Computed values

## rhombohedral Mg4SnSe2Te3 in R3m, +2% (0001) biaxial strain, out-of-plane dimension fixed
HISS+SOC results
theoretical band gap Eg: 0.53 eV